1. AlPd3 [I4/mmm, no. 139]: DFT (r2SCAN) (remark: doubtful: two programs disagree under PBEsol) RI at 193 nm 1.477